Calculated properties

| Crystal | Functional | Remark | log10 of an upper bound on the high-pressure rate constant in s⁻¹ at 200 °C | log10 of an upper bound on the high-pressure rate constant in s⁻¹ at 300 °C | log10 of an upper bound on the high-pressure rate constant in s⁻¹ at 400 °C |
|---|---|---|---|---|---|
| gas-phase reaction WOCl4(NH2Me) → WOCl4 + MeNH2 | a collision-limit estimate on PBE0-D3(BJ) | not checked against measurements | 7.0 | 8.9 | 10.2 |
| the gas-phase reaction ScI2 → ScI + I | a collision-limit estimate on ωB97M(2)//PBE0-D3(BJ) | not checked against measurements; a ground state's spin is unsure | -25.4 | -18.4 | -13.4 |
| gas-phase reaction PbMe → Pb + Me | a collision-limit estimate on ωB97M(2)//PBE0-D3(BJ) | not checked against measurements; spin-orbit coupling is treated only roughly | -0.9 | 1.9 | 3.8 |
| the gas-phase reaction RuH2(PF3)4 → RuH2(PF3)3 + PF3 | a collision-limit estimate on ωB97M(2)//PBE0-D3(BJ) | not checked against measurements | -3.2 | 0.7 | 3.4 |